Simulation summary

TiTaC2 (space group R-3m) by r²SCAN -> net spin moment 0.00 μ_B/atom
LiMnGe2O6 (space group C2/c) by r2SCAN+U -> net spin moment 0.40 μ_B/atom
IrNi2W (space group I-4m2) by PBE -> net spin moment 0.00 μ_B/atom
BaBeSi2Te6 (space group P1) by r²SCAN -> net spin moment 0.00 μ_B/atom